DFT results

| formula | symmetry | method | ΔHf [eV atom⁻¹] |
|---|---|---|---|
| SrLa3Te4 | Cmmm | r2SCAN+rVV10 | -1.86 |